Calculated properties

formula, case, method, remark, "polarization induced by 1 MV/cm (normal to the film, in the softer sense) [μC/cm²]", "energy density stored at 1 MV/cm (normal to the film, in the softer sense) [J/cm³]"
perovskite SrTiO3 with 1 Ba for Sr in 4 formula units, "(111) film at 0% biaxial strain, space group Pm, pseudocubic axes a ≤ b ≤ c, single domain at 0 K and fixed strain", GGA-PBEsol, "the same calculation in r2SCAN+rVV10 missed its lab check; for one orientation of the dopants; seems to include a switch that may be irreversible; the cell is polar, so this may be a frozen ferroelectric's response; r2SCAN+rVV10 missed a lab check of how strain shifts anatase's soft mode; omits the quantum motion that keeps real SrTiO3 non-polar", 44.31, 4.48
perovskite-type SrTiO₃, "(111) film at +0.5% biaxial strain, space group Cc, pseudocubic axes a ≤ b ≤ c, single domain at 0 K and fixed strain", GGA-PBEsol, "the same calculation in r2SCAN+rVV10 missed its lab check; functionals disagree on how polar it is; seems to include a switch that may be irreversible; the cell is polar, so this may be a frozen ferroelectric's response; its symmetry isn't settled; r2SCAN+rVV10 missed a lab check of how strain shifts anatase's soft mode; omits the quantum motion that keeps real SrTiO3 non-polar", 37.63, 4.03
"TiO₂:Al,Ta (rutile, 1 Al_Ti + 1 Ta_Ti in 8 f.u.)", "configuration: lowest energy found, film: (110) pseudomorphic on IrO₂, space group: Cm, axes: ideal rutile with a ≤ b, single domain, 0 K, fixed strain", LDA, "the same calculation in r2SCAN+rVV10 missed its lab check; for one orientation of the dopants; seems to include a switch that may be irreversible; the cell is polar, so this may be a frozen ferroelectric's response; r2SCAN+rVV10 missed a lab check of how strain shifts anatase's soft mode; undoped rutile TiO2 comes out much too soft", 24.22, 7.54
perovskite SrTiO3 with 1 Zr for Ti in 4 formula units, "(001) film at +1% biaxial strain, space group P1, pseudocubic axes a ≤ b, single domain at 0 K and fixed strain", r2SCAN+rVV10 with PBEsol's Born charges and ε∞, "this method missed its lab check; for one orientation of the dopants; seems to include a switch that may be irreversible; the cell is polar, so this may be a frozen ferroelectric's response; r2SCAN+rVV10 missed a lab check of how strain shifts anatase's soft mode; omits the quantum motion that keeps real SrTiO3 non-polar", 26.70, 8.86
TiO₂ (rutile), "(101) film strained 50% of the way to the lattice of WO2, space group P1, the ideal rutile cell's axes, single domain at 0 K and fixed strain", LDA, the same calculation in r2SCAN+rVV10 missed its lab check; r2SCAN+rVV10 missed a lab check of how strain shifts anatase's soft mode; undoped rutile TiO2 comes out much too soft, 30.11, 12.01
"rs-MgO (16-f.u. supercell, 2 Mg replaced with Be)", "one quasi-random cell, (001) film at +2% biaxial strain, space group P1, pseudocubic axes a ≤ b, single domain at 0 K and fixed strain", r2SCAN+rVV10 with PBEsol's Born charges and ε∞, "not checked against measurements; r2SCAN+rVV10 missed a lab check of how strain shifts anatase's soft mode; r2SCAN+rVV10 misses the rise in permittivity seen in real (Be,Mg)O films", 0.65, 0.33
rutile cell of 8 TiO₂ formula units with 1 Ti replaced with Al and 1 H inserted interstitially, "most stable arrangement found, (110)-oriented film, -2% in-plane biaxial strain, P1 symmetry, axes of the ideal rutile cell, a ≤ b, monodomain, clamped-cell response at 0 K", r2SCAN+rVV10 with PBEsol's Born charges and ε∞, "this method missed its lab check; the cell is polar, so this may be a frozen ferroelectric's response; r2SCAN+rVV10 missed a lab check of how strain shifts anatase's soft mode; undoped rutile TiO2 comes out much too soft", 6.50, 3.49
tin-alloyed rutile TiO₂ containing 1 Sn in place of Ti per 8 formula units, "single-domain Cm film, coherent (110) epitaxy on RuO₂, ideal rutile axes chosen so that a ≤ b, fixed-strain response at 0 K", GGA-PBEsol, "the same calculation in r2SCAN+rVV10 missed its lab check; functionals disagree on whether it's polar; seems to include a switch that may be irreversible; the cell is polar, so this may be a frozen ferroelectric's response; r2SCAN+rVV10 missed a lab check of how strain shifts anatase's soft mode; undoped rutile TiO2 comes out much too soft", 19.33, 6.60
rutile TiO₂ with 1 Mg_Ti and 1 V_O per 8-f.u. cell, "most stable configuration found, (110)-oriented film coherently strained on SnO₂, P1 symmetry, axes of the ideal rutile cell with a ≤ b, monodomain, 0 K, fixed strain", r2SCAN+rVV10 with PBEsol's Born charges and ε∞, "this method missed its lab check; for one orientation of the dopants; the cell is polar, so this may be a frozen ferroelectric's response; r2SCAN+rVV10 missed a lab check of how strain shifts anatase's soft mode; undoped rutile TiO2 comes out much too soft", 2.81, 1.41
"SrTiO₃ (perovskite, 4 f.u. cell, 3 Ba in place of Sr)", "lowest arrangement found, (111) film at +2% biaxial strain, space group Pm, pseudocubic axes a ≤ b ≤ c, single domain at 0 K and fixed strain", LDA, "the same calculation in r2SCAN+rVV10 missed its lab check; for one orientation of the dopants; the cell is polar, so this may be a frozen ferroelectric's response; r2SCAN+rVV10 missed a lab check of how strain shifts anatase's soft mode; omits the quantum motion that keeps real SrTiO3 non-polar", 5.34, 2.72
rutile TiO₂ with 2 Al_Ti and 1 V_O per 16-f.u. cell, "film orientation: (110), biaxial strain: +1%, space group: Cm, configuration: lowest in energy found, axes: ideal rutile with a ≤ b, conditions: single domain, 0 K, fixed strain", LDA, "the same calculation in r2SCAN+rVV10 missed its lab check; the rutile cell can't hold a distortion that may lower it; for one orientation of the dopants; the cell is polar, so this may be a frozen ferroelectric's response; r2SCAN+rVV10 missed a lab check of how strain shifts anatase's soft mode; undoped rutile TiO2 comes out much too soft", 5.54, 2.72
zirconium-alloyed rutile TiO₂ containing 1 Zr in place of Ti per 8 formula units, "(110) film clamped to the lattice of IrO2, space group P1, the ideal rutile cell's axes a ≤ b, single domain at 0 K and fixed strain", r2SCAN+rVV10 with PBEsol's Born charges and ε∞, "this method missed its lab check; for one orientation of the dopants; seems to include a switch that may be irreversible; the cell is polar, so this may be a frozen ferroelectric's response; r2SCAN+rVV10 missed a lab check of how strain shifts anatase's soft mode; undoped rutile TiO2 comes out much too soft", 27.25, 10.36
rutile TiO₂ with 2 Al_Ti and 1 V_O per 8-f.u. cell, "lowest arrangement found, (101) film strained 50% of the way to the lattice of MoO2, space group P1, the ideal rutile cell's axes, single domain at 0 K and fixed strain", LDA, the same calculation in r2SCAN+rVV10 missed its lab check; r2SCAN+rVV10 missed a lab check of how strain shifts anatase's soft mode; undoped rutile TiO2 comes out much too soft, 5.35, 2.64
perovskite-type SrTiO₃, "(111) film clamped to the lattice of SrRuO3, space group R3c, pseudocubic axes a ≤ b ≤ c, single domain at 0 K and fixed strain", GGA-PBEsol, "the same calculation in r2SCAN+rVV10 missed its lab check; functionals disagree on whether it's polar; seems to include a switch that may be irreversible; the cell is polar, so this may be a frozen ferroelectric's response; r2SCAN+rVV10 missed a lab check of how strain shifts anatase's soft mode; omits the quantum motion that keeps real SrTiO3 non-polar", 52.06, 3.99
rutile TiO₂ with 2 Al_Ti and 1 V_O per 8-f.u. cell, "film orientation: (110), biaxial strain: +2%, space group: Cm, configuration: lowest in energy found, axes: ideal rutile with a ≤ b, conditions: single domain, 0 K, fixed strain", LDA, "the same calculation in r2SCAN+rVV10 missed its lab check; the field probably drives it into or near another form; the cell is polar, so this may be a frozen ferroelectric's response; r2SCAN+rVV10 missed a lab check of how strain shifts anatase's soft mode; undoped rutile TiO2 comes out much too soft", 19.68, 12.38
"rs-MgO (16-f.u. supercell, 2 Mg replaced with Be)", "one quasi-random cell, (001) film clamped to the lattice of TiN, space group P1, pseudocubic axes a ≤ b, single domain at 0 K and fixed strain", GGA-PBEsol, "not checked against measurements; r2SCAN+rVV10 missed a lab check of how strain shifts anatase's soft mode; r2SCAN+rVV10 misses the rise in permittivity seen in real (Be,Mg)O films", 0.78, 0.40
rutile TiO2 with 2 Sc for Ti and 1 O vacancy in 8 formula units, "lowest arrangement found, (110) film clamped to the lattice of IrO2, space group Imm2, the ideal rutile cell's axes a ≤ b, single domain at 0 K and fixed strain", r2SCAN+rVV10 with PBEsol's Born charges and ε∞, this method missed its lab check; for one orientation of the dopants; r2SCAN+rVV10 missed a lab check of how strain shifts anatase's soft mode; undoped rutile TiO2 comes out much too soft, 1.60, 0.80
rutile TiO₂ with 2 Al_Ti and 1 V_O per 16-f.u. cell, "lowest arrangement found, (101) film strained 50% of the way to the lattice of IrO2, space group P1, the ideal rutile cell's axes, single domain at 0 K and fixed strain", GGA-PBEsol, "the same calculation in r2SCAN+rVV10 missed its lab check; the rutile cell can't hold a distortion that may lower it; functionals give different space groups; for one orientation of the dopants; seems to include a switch that may be irreversible; the cell is polar, so this may be a frozen ferroelectric's response; r2SCAN+rVV10 missed a lab check of how strain shifts anatase's soft mode; undoped rutile TiO2 comes out much too soft", 29.22, 4.99
"TiO₂:Al,Ta (rutile, 1 Al_Ti + 1 Ta_Ti in 8 f.u.)", "film orientation: (001), biaxial strain: 0%, space group: Cm, configuration: lowest in energy found, axes: ideal rutile with a ≤ b, conditions: single domain, 0 K, fixed strain", r2SCAN+rVV10 with PBEsol's Born charges and ε∞, "this method missed its lab check; the cell is polar, so this may be a frozen ferroelectric's response; r2SCAN+rVV10 missed a lab check of how strain shifts anatase's soft mode; undoped rutile TiO2 comes out much too soft", 8.07, 4.05
perovskite SrTiO3 with 1 Ba for Sr in 4 formula units, "(001) film clamped to the lattice of SrVO3, space group Cmm2, pseudocubic axes a ≤ b, single domain at 0 K and fixed strain", LDA, "the same calculation in r2SCAN+rVV10 missed its lab check; for one orientation of the dopants; the cell is polar, so this may be a frozen ferroelectric's response; r2SCAN+rVV10 missed a lab check of how strain shifts anatase's soft mode; omits the quantum motion that keeps real SrTiO3 non-polar", 4.15, 2.15
TiO₂ (rutile), "(111) film clamped to the lattice of SnO2, space group Cc, the ideal rutile cell's axes a ≤ b, single domain at 0 K and fixed strain", GGA-PBEsol, "the same calculation in r2SCAN+rVV10 missed its lab check; the cell is polar, so this may be a frozen ferroelectric's response; r2SCAN+rVV10 missed a lab check of how strain shifts anatase's soft mode; undoped rutile TiO2 comes out much too soft", 12.19, 6.53
tin-alloyed rutile TiO₂ containing 1 Sn in place of Ti per 8 formula units, "fully strained epitaxial (101) film on MoO₂, P1 phase, ideal rutile axes, monodomain, T = 0 K, fixed strain", LDA, "the same calculation in r2SCAN+rVV10 missed its lab check; for one orientation of the dopants; the cell is polar, so this may be a frozen ferroelectric's response; r2SCAN+rVV10 missed a lab check of how strain shifts anatase's soft mode; undoped rutile TiO2 comes out much too soft", 12.71, 5.15
rutile TiO₂ with 2 Al_Ti and 1 V_O per 8-f.u. cell, "single-domain (101) thin film coherent with RuO₂, at 0 K and constant strain, energetically preferred among sampled configurations, P1 structure, axes of the rutile parent cell", LDA, the same calculation in r2SCAN+rVV10 missed its lab check; r2SCAN+rVV10 missed a lab check of how strain shifts anatase's soft mode; undoped rutile TiO2 comes out much too soft, 5.18, 2.58
rutile TiO2 with 2 Ga for Ti and 1 O vacancy in 8 formula units, "lowest arrangement found, (001) film at +2% biaxial strain, space group P1, the ideal rutile cell's axes a ≤ b, single domain at 0 K and fixed strain", r2SCAN+rVV10 with PBEsol's Born charges and ε∞, "this method missed its lab check; the cell is polar, so this may be a frozen ferroelectric's response; r2SCAN+rVV10 missed a lab check of how strain shifts anatase's soft mode; undoped rutile TiO2 comes out much too soft", 4.52, 2.27